[DFT (LDA)] Ge3Si2C(100) surface (I-4m2), slab thickness 3.7 Å, H-passivated: ionization energy = 4.56 eV
[DFT (r2SCAN)] SrCaSb (I4/mmm), (100) surface, 9.7 Å film: mean distance to the nearest neighbour = 3.244 Å, distance between the film's outermost nuclei = 8.051 Å, shortest distance between two atoms = 3.117 Å
[AM05] andalusite (Al2SiO5), In_Si defect, on 1 of 4 sublattice sites: computed widest gap near the Fermi level = 3.365 eV, computed gap between filled and empty levels = 0.820 eV; vs expt.: undoped Al2SiO5 (andalusite, Pnnm): band gap = 9.2 eV (300 K, normal-incidence specular reflectance)
[MS0] HgGeSe(11-20) surface (P3m1), d_slab = 5.9 Å: electron affinity = 3.77 eV
[hybrid DFT (HSE06)] rhombohedral cadmium metastannate, Cd_i[0] defect, 40-atom supercell, elemental reference states (remark: doubtful: it includes the strain energy of another functional's geometry): defect formation energy = 3.90 eV
[DFT (r2SCAN)] CsC (P31m), Vac_Cs[0] defect (site 2 of 2), 36-site supercell, μ_C at the C-rich limit (remark: doubtful: the cell isn't fully relaxed): defect formation energy = 3.01 eV
[DFT (r2SCAN)] KCaBrI2 (P2_1/m): energy of formation = -2.04 eV/atom
[hybrid DFT (HSE06)] CdZn5Se3Te3 (Cm), Au_Zn defect (site 3 of 5), on 1 of 15 sublattice sites: computed widest gap near the Fermi level = 1.702 eV, computed gap between filled and empty levels = 0.000 eV
[optB86b-vdW] Hf2Ta2V3C7 (R3m) (remark: doubtful: it includes the strain energy of another functional's geometry): energy of formation = -0.69 eV/atom
[OFR2] La2Pd4As3P (P-4m2): density of states within about 0.4 eV of the Fermi level = 0.381 states/eV per atom
[MS-PBEl] Mg5NiZn4 (P4/mmm), (110) surface, 9.0 Å film: density of states within about 0.2 eV of the Fermi level = 0.386 states/eV per atom
[DFT (r2SCAN)] CoPdNi3 (Cm), (010) surface, 6.4 Å film: density of states within about 0.2 eV of the Fermi level = 0.924 states/eV per atom, spin polarisation near the Fermi level = -73.21 %, largest spin moment on one atom = 2.215 μB
[DFT (r2SCAN)] W3MoN4 (Pmn2_1), B_i[0] defect, calculated in a cell of 32 atoms: largest shift of a host atom = 1.743 Å
[DFT (r2SCAN)] Hg2ZnCd3S2Se4 (P1): hole mass (harmonic mean over directions) = 0.199 m_e, shear modulus (Hill average) = 17.04 GPa, Young's modulus (Hill average) = 46.40 GPa, energy of mixing from HgZn2SSe2 and HgCd2SSe2 in the Cm structure = 2.687 meV/atom, Poisson's ratio (Hill average) = 0.361, longitudinal speed of sound in a polycrystal = 3.580 km/s
[hybrid DFT (HSE06)] CsMgAgSe2 (C2/m): computed widest gap near the Fermi level = 3.087 eV, computed gap between filled and empty levels = 3.087 eV
[DFT (LDA)] alpha-SnO (P4/nmm), Br substituting for O, 1 in 16: density of states within about 0.4 eV of the Fermi level = 0.101 states/eV per atom